Fe2Ga2S5 (P-3m1, #164) by rVV10 (remark: not the ground state) → heat of formation -0.52 eV atom⁻¹
SrCaSi4 (I-4m2, #119) by PBEsol → heat of formation -0.42 eV atom⁻¹
Ba2GaAl (R3m, #160) by vdW-DF3-opt2 → heat of formation -0.32 eV atom⁻¹
CsK2Bi (Immm) by r²SCAN+rVV10 (remark: doubtful: it includes the strain energy of another functional's geometry) → heat of formation -0.55 eV atom⁻¹
Au4AgIn (C2/m) by PBEsol → heat of formation -0.11 eV atom⁻¹
Mg2SeTe (R-3m, #166) by PBEsol → heat of formation -1.02 eV atom⁻¹
Ti3Zn (P63/mmc, #194) by r2SCAN → heat of formation -0.10 eV atom⁻¹
In4NPAs2 (Amm2, #38) by r2SCAN → heat of formation -0.16 eV atom⁻¹
Hf3TiCN3 (Pmmm, #47) by PET-OMAD-S (machine-learned potential) → heat of formation -1.72 eV atom⁻¹
Au2CdSiTe4 (I-42m, #121) by LAK (remark: doubtful: it includes the strain energy of another functional's geometry) → heat of formation -0.18 eV atom⁻¹
CuSiAsO (R3m, #160) by PBEsol+D3 (remark: doubtful: it includes the strain energy of another functional's geometry) → heat of formation -0.59 eV atom⁻¹
NaInO2 (I-42d) by SCAN+rVV10 (remark: doubtful: it relaxed to a cell whose proportions differ from the given one's by over 8%) → heat of formation -1.76 eV atom⁻¹